DFT results

formula, system, functional, remark, result
(110) face of silicon in which every outermost atom carries one hydrogen atom, "reaction Si-H* + B2H6 → Si-B2H5* + H2, 1.25 nm² surface unit cell", ωB97M-V//r2SCAN+rVV10, not checked against measurements; the gaseous product is hardly bound there, reaction energy (from the separated reactants to the adsorbed products) 1.22 eV
cyclo[CCH(O)CH₂CH₂CCHCH₂CH]* + * → cyclo[CCH(O)CH₂CH₂CCHCHCH]* + H* over Rh(111), -, RPBE//rev-vdW-DF2, not checked against measurements, reaction energy (each species adsorbed separately) -0.55 eV
*CH₃CH(CH₂)CH₃ → *CH₃C(CH₂)CH₃ + *H on theta-CuAl₂(001) (Al-terminated), -, optB88-vdW//rev-vdW-DF2, not checked against measurements, reaction energy (each species adsorbed separately) 0.22 eV
the reaction Ru(EtCp)* → Ru(cyclo[C(CHCH3)CHCHCHCH])* + H* on Ru(0001), -, rev-vdW-DF2, this method puts whole depositions too far uphill, reaction energy (each species adsorbed separately) -0.16 eV
bare Ge(001)-2×1 surface, "reaction AsH3(g) → AsH2* + H* (dissociative adsorption; AsH2 goes to the Ga atom and H to the Ge atom) at the two atoms of one dimer (bare Ge and bare Ga), surface cell area 2.56 nm²", HSE06-D3(BJ)//r2SCAN+rVV10, not checked against measurements, reaction energy (from the separated reactants to the product) -1.35 eV
SiFCH₃* ⟶ SiCH₃* + F* at the Si-terminated (011) facet of IrSi (lattice constants b < a < c), -, RPBE//rev-vdW-DF2, not checked against measurements, reaction energy (each species adsorbed separately) -0.14 eV
organosilicate glass (SiCOH) with two methyl groups to three Si (modelled as Si27C18O45H54), "reaction Si-CH3 + HF → Si-F + CH4 of one molecule with one Si-CH3 bond, at one 1.84 Å bond picked as typical, with the attacked Si bonded to 3 O and 1 C, and the leaving C to 3 H and 1 Si at angles of 110°, 111° and 111° to the bond", r2SCAN+rVV10, this method missed its lab check on reaction energies; the glass is a bond-switching model, "reaction energy (from the free gas and the empty glass, with the by-product removed to the gas, negative if favourable) -1.50 eV"
"Si0.5Ge0.5(100)-(2×1), with one H on each dimer atom", "reaction Ge-H* + SiMe3(NMe2) → Ge-SiMe3* + HNMe2 (SiMe3(NMe2) = (dimethylamino)trimethylsilane), 1.22 nm² cell", ωB97M-V//r2SCAN+rVV10, not checked against measurements; one random arrangement of the alloy, reaction energy (from the separated reactants to the adsorbed products) -0.44 eV; reaction energy (from the separated reactants to the separated products) -0.08 eV; desorption energy of the gaseous product 0.35 eV